## Mg<sub>6</sub>SiO<sub>8</sub> (P6<sub>3</sub>mc, no. 186)
SevenNet-l3i5 (machine-learned potential) results
enthalpy of formation: -2.13 eV atom⁻¹